Computed values

InGaZnO$_{4}$ in the amorphous phase, Ga atom (neighbours O at 1.84, 1.85, 1.88 and 1.88 Å; H at 2.18 Å; nearest metal Zn at 2.85 Å; 2.18 Å from the defect) at interstitial H (charge 0; as H on metal; nearest metals Zn at 1.7 Å, Ga at 2.2 Å, Zn at 2.8 Å, Ga at 2.8 Å and Ga at 3.0 Å) / LAK on r2SCAN geometries (remark: a learned potential made the glass; this form is never the stable one in HSE06) / s-orbital spin population in the atom's PAW sphere -0.004 electrons / p-orbital spin population in the atom's PAW sphere -0.003 electrons / d spin density integrated over the atom's PAW sphere 0.007 electrons